Computed values

| Formula | Space group | Functional | Result |
|---|---|---|---|
| Pd2Zn3Al | #15 | r²SCAN | Im ε_inter at ħω = 3 eV 12; Im ε_inter at ħω = 5 eV 7.0 |
| ZrAgSn | #186 | r²SCAN | Im ε_inter at ħω = 0.5 eV 29; Im ε_inter at ħω = 0.75 eV 28; Im ε_inter at ħω = 1 eV 33; Im ε_inter at ħω = 1.25 eV 28; Im ε_inter at ħω = 1.5 eV 23; Im ε_inter at ħω = 2 eV 17 |
| FeNi2 | Cmcm | r²SCAN | Im ε_inter at ħω = 3 eV 14; Im ε_inter at ħω = 5 eV 6.1 |
| HfZrCu4Al2 | P-6m2 | r²SCAN | Im ε_inter at ħω = 0.5 eV 15; Im ε_inter at ħω = 0.75 eV 18; Im ε_inter at ħω = 1 eV 18; Im ε_inter at ħω = 1.25 eV 20; Im ε_inter at ħω = 1.5 eV 22; Im ε_inter at ħω = 2 eV 21 |